{"formula": "RbKPdSe2", "sg": "Imm2, #44", "xc": "r2SCAN+rVV10", "VB1–VB2 splitting [eV]": 0.18}
{"formula": "C12H18O2", "sg": "P-1", "xc": "r2SCAN+rVV10", "VB1–VB2 splitting [eV]": 0.00}
{"formula": "Pb7SnTe8", "sg": "Fm-3m, #225", "xc": "r2SCAN+rVV10", "VB1–VB2 splitting [eV]": 0.33}
{"formula": "La3AcZr4O14", "sg": "R-3m, #166", "xc": "r2SCAN meta-GGA", "VB1–VB2 splitting [eV]": 0.00}
{"formula": "strontium nickelate", "sg": "P63mc, #186", "xc": "r2SCAN+U", "VB1–VB2 splitting [eV]": 0.29}
{"formula": "Rb4SiSe4", "sg": "P42/nmc, #137", "xc": "r2SCAN+rVV10", "VB1–VB2 splitting [eV]": 0.00}
{"formula": "Cs3PmNb2O8", "sg": "P-3m1, #164", "xc": "r2SCAN meta-GGA", "VB1–VB2 splitting [eV]": 0.00}
{"formula": "C4H6N10", "sg": "P21/c, #14", "xc": "r2SCAN+rVV10", "VB1–VB2 splitting [eV]": 0.00}
{"formula": "CsNdZnTe3", "sg": "Cmcm, #63", "xc": "r2SCAN+rVV10", "VB1–VB2 splitting [eV]": 0.05}
{"formula": "double perovskite Ba2TmNbO6", "xc": "r2SCAN meta-GGA", "VB1–VB2 splitting [eV]": 0.00}
{"formula": "Sr3SeS2", "sg": "Immm, #71", "xc": "r2SCAN+rVV10", "VB1–VB2 splitting [eV]": 0.00}
{"formula": "Rb2Y2HfS6", "sg": "C2/m", "xc": "r2SCAN+rVV10", "VB1–VB2 splitting [eV]": 0.00}
{"formula": "C19H11NO2", "sg": "Pc, #7", "xc": "r2SCAN+rVV10", "VB1–VB2 splitting [eV]": 0.00}
{"formula": "K3WO(SH)S3", "sg": "Pmn21, #31", "xc": "r2SCAN+rVV10", "VB1–VB2 splitting [eV]": 0.00}
{"formula": "PbCeTeO6", "sg": "P-31c, #163", "xc": "r2SCAN meta-GGA", "VB1–VB2 splitting [eV]": 0.81}
{"formula": "C18H13N3O3", "sg": "P-1", "xc": "r2SCAN+rVV10", "VB1–VB2 splitting [eV]": 0.25}
{"formula": "Sr2H2Po", "sg": "I4/mmm", "xc": "r2SCAN meta-GGA", "VB1–VB2 splitting [eV]": 0.72}
{"formula": "gallium fluoride", "sg": "Cmcm, #63", "xc": "r2SCAN meta-GGA", "VB1–VB2 splitting [eV]": 0.01}
{"formula": "strontium selenite", "sg": "Pnma, #62", "xc": "r2SCAN meta-GGA", "VB1–VB2 splitting [eV]": 0.00}
{"formula": "NaTl2GaF6", "sg": "Fm-3m, #225", "xc": "r2SCAN meta-GGA", "VB1–VB2 splitting [eV]": 0.00}
{"formula": "Na5InCl6", "sg": "C2/m", "xc": "r2SCAN+rVV10", "VB1–VB2 splitting [eV]": 2.11}
{"formula": "La3WN5", "sg": "I4/mcm", "xc": "r2SCAN meta-GGA", "VB1–VB2 splitting [eV]": 0.00}
{"formula": "Rb3NaS2", "sg": "Ibam, #72", "xc": "r2SCAN+rVV10", "VB1–VB2 splitting [eV]": 0.00}
{"formula": "InRhO3", "sg": "Pnma", "xc": "r2SCAN meta-GGA", "VB1–VB2 splitting [eV]": 0.00}
{"formula": "Cs2Li2SrBr6", "sg": "C2/m, #12", "xc": "r2SCAN+rVV10", "VB1–VB2 splitting [eV]": 0.10}
{"formula": "Rb3TlW2S8", "sg": "P-3m1", "xc": "r2SCAN+rVV10", "VB1–VB2 splitting [eV]": 0.21}
{"formula": "Sr5PbS6", "sg": "C2/m, #12", "xc": "r2SCAN+rVV10", "VB1–VB2 splitting [eV]": 0.31}
{"formula": "CaAl2Se2S2", "sg": "Cccm, #66", "xc": "r2SCAN meta-GGA", "VB1–VB2 splitting [eV]": 0.12}
{"formula": "Sn3TeS8", "sg": "R-3m", "xc": "r2SCAN+rVV10", "VB1–VB2 splitting [eV]": 0.81}
{"formula": "LaCoS3", "sg": "Pnma, #62", "xc": "r2SCAN meta-GGA", "VB1–VB2 splitting [eV]": 0.14}
{"formula": "Y4SeS5", "sg": "Immm, #71", "xc": "r2SCAN+rVV10", "VB1–VB2 splitting [eV]": 0.25}
{"formula": "C16H16ClN3O4", "sg": "P-1, #2", "xc": "r2SCAN+rVV10", "VB1–VB2 splitting [eV]": 0.16}